Simulation summary

dissociation step MoO(NH2)Cl3(ad) → MoOCl3(ad) + NH2(ad) on β-Mo2N(001) with mixed Mo/N termination / rev-vdW-DF2 / r(Mo···N) of the scissile bond in the transition structure 2.88 Å / ν_imag of the transition state (magnitude, slab frozen) 173 cm⁻¹ / transition-state net Bader charge of the adsorbate -1.49 e / zero-point energy correction to the forward activation energy -0.05 eV
an isolated pair of neutral Zr and Ag atoms, lowest electronic state found, relative to the separate atoms / scalar-relativistic LDA (remark: not checked against measurements) / E_int at R = 2.2 Å -1.649 eV / E_int at R = 2.4 Å -2.304 eV
a single Mo adatom on Mo(110) with Zn in a quarter of its top layer / transition-state theory on PBEsol with r²SCAN+rVV10's prefactor (remark: not checked against measurements; the added element's arrangement is assumed) / hopping rate per path in the easiest direction at 25 °C 1.8e-12 s⁻¹ / hopping rate per path in the easiest direction at 100 °C 1.4e-07 s⁻¹ / hopping rate per path in the easiest direction at 250 °C 0.051 s⁻¹ / hopping rate per path in the easiest direction at 400 °C 62 s⁻¹
amorphous In-Ga-Zn-O (In:Ga:Zn = 2:1:3), 90 O atoms, melt-quench model no. 1, without defects / HSE06 on r²SCAN geometries (remark: such values missed their lab check; a learned potential made the glass) / overall mean magnitude of the ¹⁷O NMR quadrupolar coupling C_Q 3.01 MHz / mean abs(C_Q) of ¹⁷O (21 sites, O–metal CN = 3) 4.46 MHz / mean abs(C_Q) of ¹⁷O (68 sites, O–metal CN = 4) 2.60 MHz
amorphous In-Ga-Zn-O (In:Ga:Zn = 5:1:3), Ga atom (with a share of the trapped electrons; neighbours O at 1.85, 1.89 and 1.90 Å; nearest metal In at 2.67 Å; 5.32 Å from the defect) at interstitial H (charge -1; as a hydroxyl; nearest metals Ga at 2.4 Å, In at 2.4 Å, In at 2.7 Å, Ga at 2.9 Å and In at 2.9 Å) / HSE06 on r²SCAN geometries (remark: such values missed their lab check; a learned potential made the glass; the structure isn't a minimum in HSE06; metals trap two of the electrons, and in HSE06 such forms are almost never as stable as charge +1; includes a lasting rearrangement of the glass) / ⁷¹Ga QCC (C_Q) 23.1 MHz / asymmetry ηQ of the quadrupole coupling tensor 0.46
cubic NiSi2 (nickel disilicide) [Fm-3m], interstitial Ti (Ti_i) / DFT-PBEsol (remark: not checked against measurements; the real crystal may never be dilute in its defects) / relative formation energy of Ti (most stable site = 0) under extreme Ni-rich conditions, at which a native defect forms at no energy cost 0.00 eV / relative formation energy of Ti (most stable site = 0) under extreme Si-rich conditions, at which a native defect forms at no energy cost 0.00 eV / E_f − E_f,min for Ti sites at mid-range chemical potentials 0.00 eV
OH-terminated amorphous Al2O3 (7.2 OH nm⁻²), reaction [C3H4F3S]* + MoO2Cl2 → Cl* + [C3H4F3S]MoO2Cl at a full inhibitor layer of CF3C2H4SH (bound by CF3C2H4SH + OH* → C3H4SF3* + H2O; 2.7 per nm²), 1.11 nm² periodic slab, gas held at 10 Pa / transition-state theory on r²SCAN+rVV10 (remark: not checked against measurements; no saddle was found; one patch of a glass that a learned potential made; the products lie above the transition state; the slab has a lower form; with estimated vibrations) / lg(r_net / s⁻¹) per site, competing pathways excluded, T = 250 °C 4.2 / lg(r_net / s⁻¹) per site, competing pathways excluded, T = 400 °C 4.2 / lg(r_net / s⁻¹) per site, competing pathways excluded, T = 550 °C 4.1
splitting of chemisorbed SiHOH into adsorbed SiOH and a hydrogen adatom on Si-terminated MoSi2(112) with the tetragonal structure / harmonic transition-state theory on optB88-vdW//rev-vdW-DF2 (remark: the same calculation in rev-vdW-DF2 missed its lab check on barriers) / log10 of the rate constant of the forward reaction in s⁻¹ at 200 °C 4.8 / log10 of the rate constant of the forward reaction in s⁻¹ at 300 °C 6.2 / log10 of the rate constant of the forward reaction in s⁻¹ at 400 °C 7.1
gas-phase dissociation ZnMe(SiMe3) → Zn(SiMe3) + CH3 / PBE0-D3(BJ)//ωB97X-D3(BJ) (remark: not checked against measurements) / bond dissociation energy D_0 2.85 eV
the gas-phase reaction PHMe2 → PMe2 + H / a collision-limit estimate on ωB97M(2)//PBE0-D3(BJ) (remark: not checked against measurements) / upper limit of log10 k∞ (k∞ in s⁻¹) at 200 °C -20.5 / upper limit of log10 k∞ (k∞ in s⁻¹) at 300 °C -14.0 / upper limit of log10 k∞ (k∞ in s⁻¹) at 400 °C -9.4
zinc-blende SiGe, vacancy–vacancy complex (V_Ge–V_Si), an ordered alloy, charge -2, spin 1, about Cs symmetry, nucleus: Ge with 4 Si at 2.40 to 2.43 Å, 4.06 Å from the atom with the most spin, mean of 2 alike / r²SCAN on HSE06 geometries / spin-up minus spin-down electron count in the atom's Voronoi cell 0.032 electrons
wurtzite GaN alloyed with Er at 41.7% of the cation sites, σ = 0, monodomain, single SQS configuration, Ga28Er20N48 / DFT-r2SCAN (remark: the same calculation in r2SCAN+rVV10 missed its lab check) / d33 19.7 pm/V / d31 -8.3 pm/V / d15 -4.8 pm/V / effective piezoelectric coefficient d33,f of a clamped film along c 9.55 pm/V
a free-standing (0001) film of 4 cation layers cut from wurtzite (P63mc) GaN, 2×2 cell, with 1 × (N³⁻ added on the positive face and N³⁻ taken off on the negative face) per 35 Å² cell / r²SCAN+rVV10 (remark: not checked against measurements) / expansion (+) or contraction (−) of the 1–2 cation layer spacing relative to bulk (numbering starts at the face the polarization points toward) 0.5 % / expansion (+) or contraction (−) of the 2–3 cation layer spacing relative to bulk (numbering starts at the face the polarization points toward) 0.0 % / expansion (+) or contraction (−) of the 3–4 cation layer spacing relative to bulk (numbering starts at the face the polarization points toward) -0.2 %
one Rh adatom on Rh(111) with substitutional Ru at x = 0.25 in the first atomic layer / RPBE (remark: not checked against measurements; the added element's arrangement is assumed) / lowest hopping diffusion barrier 0.447 eV
formation of the PH3⁺ fragment ion via e⁻ + B(PH3) → B + PH3⁺ + 2e⁻ in the gas phase / CCSD(T)//ωB97X-D3(BJ) (remark: not checked against measurements; a ground state's spin is unsure) / Eth (thermochemical, 0 K) 10.19 eV
SiOCH model surface of methylated a-SiO2 (2.8 Si-CH3/nm², 1.4 OH/nm²), inhibitor layer of methanesulfonic acid (bound by MeSO3H + OH* → CH3SO3* + H2O), 1.45 nm² periodic slab model / optB88-vdW//r²SCAN+rVV10 (remark: r2SCAN+rVV10 missed its lab check on layers' densities and losses; another form might fill its gaps; one patch of a glass that a learned potential made; the slab may have a lower form) / reaction energy per molecule for raising the grafting density from 0 to 0.7 nm⁻² -0.32 eV / reaction energy per molecule for raising the grafting density from 0.7 to 1.4 nm⁻² 0.80 eV